[BEEF-vdW] Ga₂AlP₂N [Imm2, No. 44]: atomic volume = 17 A^3/atom
[r2SCAN] Sr2NbO4 [I4/mmm]: atomic volume = 15 A^3/atom
[SCAN] MgCd₄Te₅ [I-4m2, No. 119]: harmonic mean of the directional hole effective masses = 0.256 m_e
[r2SCAN] KGaSbH [R3m]: mean high-frequency relative permittivity = 7.650, n∞ (orientational average) = 2.766
[MACE-MPA-0 (machine-learned potential)] MoMn₄ [I4/m, No. 87]: frequency of the lowest Γ-point optical mode (negative values denote imaginary frequencies) = 106.3 cm⁻¹
[LDA] BaSnF₆ [R-3m, No. 166]: calculated direct gap Eg,dir = 4.944 eV
[PBEsol] WRu2Pd [P4/mmm]: frequency of the lowest Γ-point optical mode (negative values denote imaginary frequencies) = 52.91 cm⁻¹, ab-plane electron-phonon resistivity at room temperature = 10.71 micro-ohm cm, phonon-limited electrical resistivity ρc at room temperature = 12.32 micro-ohm cm, electron-phonon coupling strength λ = 0.337, mean free path of electrons at room temperature = 10.16 nm
[HSE06] Si3GeSn2 [P3m1]: formation energy = 0.1 eV/atom
[PBEsol] Cu₂SnTe₃ [Imm2, No. 44], at 6 GPa: frequency of the lowest Γ-point optical mode (negative values denote imaginary frequencies) = 33.32 cm⁻¹
[BLYP] Sc₃CoIn₂ [P4/mmm, No. 123]: formation energy = -0.4 eV/atom
[HSE06] TaRhNiLi [I-4m2, No. 119]: frequency of the lowest Γ-point optical mode (negative values denote imaginary frequencies) = 167.9 cm⁻¹
[HSE06] NaRbBi2Se4 [C2]: calculated E_gap = 1.8 eV
[HSE06] Y2CuLiC [P4/mmm]: calculated E_gap = 0.0 eV
[PBEsol] Au₂GeSb [R-3m, No. 166]: D(E) averaged from about 0.2 eV below to about 0.2 eV above EF = 0.432 states/eV per atom, avg. Fermi velocity vF = 10.64 10⁵ m/s, ħω_p (directional average) = 8.937 eV, unscreened plasma energy in the basal plane = 9.168 eV, c-axis unscreened plasma energy = 8.455 eV, (ρλ)_avg over directions = 7.811 10⁻¹⁶ Ω m²
[SevenNet-l3i5 (machine-learned potential)] SrCdF4 [Cmc21]: max. Γ phonon freq. (computed cell) = 429.3 cm⁻¹
[r2SCAN] Ga2AlN3 [P3m1], +3% uniaxial strain along [0001]: mean transverse strain ε_trans = -0.450 %